Calculated properties

Calculations on an extra nickel atom in H-free silicon oxycarbide glass containing 9% C (charge +2, Fermi level at the gap centre, ⟨lowest-energy site⟩ averaged over the simulation cells) with DD-PBE0 on r2SCAN geometries (remark: not checked against measurements; the glass is a bond-switching model) yield a solution energy (against a free Ni atom) of -0.75 eV.
Calculations on a Rh-on-W substitution in tungsten semicarbide in #162 with PBEsol on r2SCAN geometries (remark: not checked against measurements) yield a solution energy (against bulk Rh and bulk W) of 0.72 eV.